With GGA-PBEsol, we obtain for Ni$_{2}$LaAs$_{2}$ in Cmme, No. 67 a density of states within about 0.4 eV of the Fermi level of 0.478 states/eV per atom.

Calculations on a neutral missing chlorine atom in rock-salt cesium chloride in Fm-3m, No. 225 (32-atom cell) with GGA-PBEsol (remark: doubtful) yield a net spin moment of the cell of 1 μB.

With GGA-PBEsol, we obtain for the (100) surface plane of GeSc$_{2}$Te$_{4}$ in I-4m2, No. 119 (5.9 Å film) an electron affinity of 4.2 eV.

With HSE, we obtain for Ge2Bi2Te5 in Cm (remark: doubtful: the step to a band edge, which was taken from another method's bands, may not hold here) a computed band gap of 0.4 eV.

With GGA-PBEsol, we obtain for the (11-20) surface plane of InBPSb in P3m1, No. 156 (7.8 Å film) an electron affinity of 4.0 eV.

Calculations on the (010) surface plane of cotunnite-type barium chloride (9.3 Å film) with rSCAN (remark: doubtful: it includes the strain energy of another functional's geometry) yield a surface energy of 0.3 J/m2.

With r²SCAN, we obtain for the (110) surface plane of Hf$_{3}$CN$_{2}$ in I4/mmm, No. 139 (4.6 Å film) a surface energy of 1.9 J/m2.

Calculations on the (010) surface plane of Cu$_{5}$Ni in C2/m, No. 12 (7.2 Å film) with GGA-PBE yield a surface energy of 1.6 J/m2.

Calculations on a neutral missing oxygen atom (site 3 of 4) in WHfO$_{4}$ in P2$_{1}$, No. 4 (24-atom cell, from the pure elements) with WC (remark: doubtful: it includes the strain energy of another functional's geometry) yield a defect formation energy of 5.5 eV.

With GGA-PBEsol, we obtain for the (001) surface of B20 AlPt in P213 (9.7 Å film) a density of states within about 0.2 eV of the Fermi level of 0.295 states/eV per atom.

Calculations on vanadium incorporated on the titanium sublattice in geikielite (magnesium titanate) (1 in 8) with SCAN (remark: doubtful: it includes the strain energy of another functional's geometry) yield a substitution energy of 2.4 eV.

Calculations on the (0001) surface plane of beta-germanium nitride (6.2 Å film) with GGA-PBEsol (remark: doubtful: it includes the strain energy of another functional's geometry) yield a surface energy of 2.0 J/m2.

With GGA-PBEsol, we obtain for MoZrO$_{5}$ in Pm, No. 6 a lattice constant a of 3.926 Å, a lattice constant b of 3.759 Å, a lattice constant c of 6.477 Å, a density of 4.683 g/cm³, a mean distance to the nearest neighbour of 1.878 Å and a mean distance from Mo to its 6 nearest neighbours of 1.920 Å.

Calculations on the (100) surface of TiGeO4 in Cmmm (9.6 Å film) with RPBE yield an ionization energy of 7.3 eV.

Calculations on A7 antimony with LAK (remark: doubtful) yield a density of states within about 0.4 eV of the Fermi level of 0.180 states/eV per atom.

Calculations on the (100) surface of PtNiSi2 in Pmn21 (3.5 Å film) with GGA-PBEsol yield a mean distance to the nearest neighbour of 2.235 Å, a distance between the film's outermost nuclei of 1.768 Å and a shortest distance between two atoms of 2.189 Å.

Calculations on ZrTiO$_{4}$ in P2$_{1}$/c, No. 14 with LAK yield a mean electron mass of 1.09 m_e.

With GGA-PBEsol, we obtain for V$_{2}$Zr in I4$_{1}$/amd, No. 141 (under +2.4% of biaxial strain in the (001) plane) a density of states within about 0.4 eV of the Fermi level of 1.790 states/eV per atom.

Calculations on Ag2As2S3Se3 in Cm with GGA-PBE (remark: doubtful: the gap is so narrow that the bands may be inverted) yield a hole mass (harmonic mean over directions) of 0.371 m_e.

Calculations on Ge$_{2}$STe in Pm, No. 6 with HSEsol yield a computed widest gap near the Fermi level of 0.672 eV and a computed gap between filled and empty levels of 0.672 eV.

With PW91, we obtain for a neutral O vacancy in CsInO2 in P63/mmc (32-atom cell, from the pure elements) (remark: doubtful: it includes the strain energy of another functional's geometry) a defect formation energy of 4.4 eV.

With GGA-PBE, we obtain for Li$_{4}$C$_{2}$SO$_{5}$ in C2, No. 5 (remark: doubtful: it includes the strain energy of another functional's geometry) an energy of mixing from Li2CO3 and Li2CS3 in the C2/c structure of 32.17 meV/atom.

With AM05, we obtain for a film, in (100) orientation, of Al$_{4}$Ti (about 11 Å thick ({210} on the underlying cubic axes), with Ru for the outermost Al) a density of states within about 0.2 eV of the Fermi level of 0.716 states/eV per atom.

Calculations on the (100) surface plane of GaRu$_{2}$P in P2$_{1}$, No. 4 (14.1 Å film) with GGA-PBEsol yield a work function of 4.7 eV.